SiO2 on Si(001), Si dangling bond (backed by three Si, a model of the Pb1 centre) near the interface, 0.7 Å into the Si from interface 2 by HSE (remark: one site in one model; this method failed its lab check) → vertical level above valence band of Si (charge 0 to -1) 1.28 eV, relaxation energy after the vertical transition (charge 0 to -1) 0.33 eV, vertical level above valence band of Si (charge -1 to 0) 0.47 eV, relaxation energy after the vertical transition (charge -1 to 0) 0.48 eV, mass-weighted displacement ΔQ between the charge states (0/-1) 3.0 amu^½ Å
HfO2/SiO2 on Si(110), Si dangling bond (backed by three Si, a centre of the Pb family) near the interface, 0.9 Å into the Si from interface 1, the upper (110) face of Si against SiO2 by HSE (remark: one site in one model; one charge is only metastable; this method failed its lab check) → vertical level above valence band of Si (charge 0 to -1) 1.49 eV, relaxation energy after the vertical transition (charge 0 to -1) 0.23 eV, vertical level above valence band of Si (charge -1 to 0) 0.88 eV, relaxation energy after the vertical transition (charge -1 to 0) 0.38 eV, mass-weighted displacement ΔQ between the charge states (0/-1) 3.1 amu^½ Å